Within HSE06, the (110) surface of La2PdGa (space group P4/mmm) (12.9 Å film) is found to have an electronic DOS in a window of about ±0.2 eV centered on the Fermi energy of 0.622 states/eV per atom.
The (001) face of monoclinic ZrTaO4 (space group P21/c, no. 14) (film 7.9 angstroms in thickness) was studied in LDA, where its electronic DOS in a window of about ±0.2 eV centered on the Fermi energy equals 0.563 states/eV per atom.
Within HSE06, the (11-20) face of rhombohedral MgZr3Rh4 (space group R-3m, no. 166) (film 11.4 angstroms in thickness) is found to have an electronic DOS in a window of about ±0.2 eV centered on the Fermi energy of 0.367 states/eV per atom.
The (0001) surface of TaRh3 (space group R-3m) (4.4 Å film) was studied in PBEsol, where its electronic DOS in a window of about ±0.2 eV centered on the Fermi energy equals 1.078 states/eV per atom.
Within r2SCAN, the (110) face of cubic Rb2AcOsO6 (space group Fm-3m, no. 225) (film 6.1 angstroms in thickness) is found to have an electronic DOS in a window of about ±0.2 eV centered on the Fermi energy of 0.469 states/eV per atom.
tetragonal Hf5NbRu4 (space group P4/mmm, no. 123) was studied in optB88-vdW, where its electronic DOS in a window of about ±0.2 eV centered on the Fermi energy equals 0.470 states/eV per atom.
The (101) face of tetragonal MgZr3Co2 (space group P4/mmm, no. 123) (film 8.8 angstroms in thickness) was studied in r2SCAN, where its electronic DOS in a window of about ±0.2 eV centered on the Fermi energy equals 0.755 states/eV per atom, its spin polarisation near the Fermi level equals 21.21 % and its highest spin magnetic moment among all atomic sites equals 1.229 μ_B.
A 2D slab of monoclinic ScHfTe4 (space group P2/m, no. 10) (2 monolayers) was studied in HSE12, where its electronic DOS in a window of about ±0.2 eV centered on the Fermi energy equals 0.323 states/eV per atom.
A slab cut parallel to the (001) plane of Hf2O (≈8 Å thick, Hf → Zr substitution at the outermost Hf sites) was studied in HSEsol, where its electronic DOS in a window of about ±0.2 eV centered on the Fermi energy equals 0.520 states/eV per atom.
The (10-10) face of hexagonal TaCrAlC (space group P63mc, no. 186) (film 7.7 angstroms in thickness) was studied in PBEsol, where its electronic DOS in a window of about ±0.2 eV centered on the Fermi energy equals 0.869 states/eV per atom, its spin polarisation near the Fermi level equals -7.18 % and its highest spin magnetic moment among all atomic sites equals 1.902 μ_B.
Within r2SCAN, the (010) face of monoclinic YPt2In (space group P21/m, no. 11) (film 4.4 angstroms in thickness) (remark: doubtful) is found to have an electronic DOS in a window of about ±0.2 eV centered on the Fermi energy of 0.409 states/eV per atom.
The (11-20) face of rhombohedral NiAg2Cu4 (space group R3m, no. 160) (film 4.0 angstroms in thickness) was studied in WC (remark: doubtful), where its electronic DOS in a window of about ±0.2 eV centered on the Fermi energy equals 0.499 states/eV per atom and its spin polarisation near the Fermi level equals -38.32 %.